Within RPBE, a lone Nb ad-atom on W(211) (remark: the same calculation in r2SCAN+rVV10 missed its lab check on metal adatoms) is found to have an adsorption energy from the free atom (negative if bound) of -6.518 eV.

Within RPBE, a lone In ad-atom on Re(0001) (remark: the same calculation in r2SCAN+rVV10 missed its lab check on metal adatoms) is found to have an adsorption energy from the free atom (negative if bound) of -2.562 eV.

a lone Ti ad-atom on Rh(100) was studied in RPBE (remark: the same calculation in r2SCAN+rVV10 missed its lab check on metal adatoms), where its adsorption energy from the free atom (negative if bound) equals -6.311 eV.

Within rev-vdW-DF2, a single Os adatom on diamond(111), with one H on each top C atom (remark: the same calculation in r2SCAN+rVV10 missed its lab check on metal adatoms; the adatom is metastable, as it's lower once it enters or rearranges the surface; it has partly or wholly broken a bond of the surface) is found to have an adsorption energy from the free atom (negative if bound) of -1.594 eV.

Within PBEsol, a lone Fe ad-atom on Cu(100) (remark: the same calculation in r2SCAN+rVV10 missed its lab check on metal adatoms) is found to have an adsorption energy from the free atom (negative if bound) of -3.566 eV.

Within HSE06+D3(BJ)//r2SCAN+rVV10, a single Al adatom on a MoSe2 monolayer (remark: the same calculation in r2SCAN+rVV10 missed its lab check on metal adatoms) is found to have an adsorption energy from the free atom (negative if bound) of -1.660 eV.

Within r2SCAN+rVV10, an isolated B adatom on the bare ZrN(100) surface (remark: not checked against measurements; the program warned about an electronic state) is found to have an adsorption energy from the free atom (negative if bound) of -5.559 eV.

Within PBEsol, a single Hf adatom on a MoTe2 monolayer (remark: the same calculation in r2SCAN+rVV10 missed its lab check on metal adatoms; a closer site of lower spin may have been missed; the adatom is metastable, as it's lower once it enters or rearranges the surface) is found to have an adsorption energy from the free atom (negative if bound) of -2.392 eV.

an isolated Fe adatom on the bare AlN(10-10) surface was studied in r2SCAN+rVV10 (remark: this method missed its lab check on metal adatoms), where its adsorption energy from the free atom (negative if bound) equals -2.726 eV.

Within rev-vdW-DF2, a single Co atom adsorbed on monolayer 1T-HfSe2 (remark: the same calculation in r2SCAN+rVV10 missed its lab check on metal adatoms; functionals disagree on its spin) is found to have an adsorption energy from the free atom (negative if bound) of -3.783 eV.

Within RPBE, a single Mn atom adsorbed on the Ir(111) surface at a biaxial tensile strain of 3% (remark: the same calculation in r2SCAN+rVV10 missed its lab check on metal adatoms) is found to have an adsorption energy from the free atom (negative if bound) of -3.501 eV.

Within HSE06+D3(BJ)//r2SCAN+rVV10, a single Ge adatom on monolayer 1T-PtS2 (remark: not checked against measurements) is found to have an adsorption energy from the free atom (negative if bound) of -1.782 eV.